According to MACE-MPA-0 (machine-learned potential), a (110) slab of Ti₃Au₅ intermetallic (P4/mmm, No. 123) (12.0 Å thin film) has an E_surf of 1.1 J m⁻².
According to r²SCAN+D3(BJ), an Al substitutional on Sn (AlSn) in Hf₂SnS₃Se₃ (P3m1, No. 156) (1 of 4 replaced) has a unit-cell edge length a of 3.689 Å, a c of 17.76 Å, an avg. dopant–NN distance (6 neighbors) of 2.472 Å and a volumetric strain based on volume per atom of -3.047 %.
At the HSEsol level, a (010) slab of osmium telluride OsTe₂ (Pnnm, No. 58) (16.0 Å thin film) (remark: doubtful: it includes the strain energy of another functional's geometry) shows an E_surf of 1.4 J m⁻².
At the GGA-PBEsol level, the (110) surface of Mg3La4Ge (P4/mmm) (8.3 Å film) shows a WF of 3.3 eV.
At the BEEF-vdW level, a (110) slab of Pt₈Pd intermetallic (I4/mmm, No. 139) (5.9 Å thin film) shows a WF of 5.8 eV.
At the r2SCAN meta-GGA level, a H substitutional on O (HO) in 3R-AgGaO₂ (1 of 14 replaced) shows a unit-cell edge length a of 2.999 Å, a c of 18.86 Å, an avg. dopant–NN distance (4 neighbors) of 2.179 Å and a volumetric strain based on volume per atom of 1.782 %.
According to SevenNet-0 (machine-learned potential), the neutral Tl self-interstitial (Tlᵢ) in TlSbTeO₆ (P312, No. 149) (27-atom supercell, elemental reference states) has a formation enthalpy of 0.1 eV.
According to r²SCAN+rVV10, a (001) slab of calcium iron oxide Ca₄FeO₅ (I4/m, No. 87) (9.4 Å thin film) (remark: doubtful: it includes the strain energy of another functional's geometry) has an E_surf of 0.9 J m⁻².